Calculated properties

We ran the Bethe-Salpeter equation (on r2SCAN's bands) on TiBrF3 [Cmc21] and found that its Bethe-Salpeter binding energy Eb of the first singlet exciton is 2.427 eV, its first bright exciton energy above S1 is 1151 meV, its energy spacing from the lowest singlet exciton (S1) to the first nondark one is 443 meV, its total oscillator strength per unit volume of the lowest-energy bright exciton is 0.16 per nm³, its oscillator strength f of the lowest-energy bright exciton, maximized over light polarization is 0.5 per nm³ and its E(S1) − E(T1) is 293.5 meV.

We ran the Bethe-Salpeter equation (on r2SCAN's bands) on RbYO2 [P6_3/mmc] (gap: G0W0) and found that its Bethe-Salpeter binding energy Eb of the first singlet exciton is 0.675 eV, its first bright exciton energy above S1 is 34 meV, its energy spacing from the lowest singlet exciton (S1) to the first nondark one is 34 meV, its total oscillator strength per unit volume of the lowest-energy bright exciton is 1.08 per nm³, its oscillator strength f of the lowest-energy bright exciton, maximized over light polarization is 3.2 per nm³ and its E(S1) − E(T1) is 127.8 meV.